Computed values

YPd4Cu6Au2 [Immm], (001) surface by RPBE (remark: on the YPd2Au2 side of (001), C next to Pd, O to Pd and Y) → barrier to splitting adsorbed CO2 in RPBE 1.41 eV, barrier to splitting gaseous CO2 in RPBE 0.88 eV, transition-state energy for splitting CO2 in RPBE 0.88 eV
ZrSc2S4 [#139], (100) surface plane by RPBE (remark: on (100), next to Zr) → barrier to splitting adsorbed CO2 in RPBE 0.63 eV, barrier to splitting gaseous CO2 in RPBE 0.56 eV, transition-state energy for splitting CO2 in RPBE 0.46 eV